[r²SCAN] K₂ThAs₂O₈ (P2₁/c): calculated band gap = 5.0 eV
[r²SCAN] Au₆TiMg (C2/m): states at the Fermi level per eV per atom of its element (Ti 3d) = 1.51, states at the Fermi level per eV per atom of its element (Au 5d) = 0.081
[r²SCAN] PtPdNi (Cmcm): interband ε2 (3 eV) = 13, interband ε2 (5 eV) = 4.6
[r²SCAN] Bi₂RhTi₆ (P6̄2m): bulk modulus = 107 GPa
[r2SCAN shifted to the HSE06 gap + SOC] SbTeAt (C2/m): refractive index at 589 nm (at 7° from c) = 3.69, refractive index at 589 nm (along b) = 4.31, refractive index at 589 nm (nearly perpendicular to the bc plane) = 4.76
[r²SCAN] Sn₂GaFe₃ (P6/mmm): electrons per atom (filled shells, Fe 3d) = 6.8, band centre from the Fermi level (filled shells, Fe 3d) = -2.73 eV, electrons per atom (filled shells, Ga 4s) = 1.4, band centre from the Fermi level (filled shells, Ga 4s) = -6.45 eV, electrons per atom (filled shells, Ga 4p) = 2.2, band centre from the Fermi level (filled shells, Ga 4p) = -3.09 eV
[HSE06] CdSr₃Br₆Cl₂ (C2/m): calculated least direct gap = 4.42 eV, calculated band gap with spin-orbit coupling = 4.34 eV
[r²SCAN] GaCu₅Pt₂ (Pbam): states at the Fermi level = 0.21 per eV per atom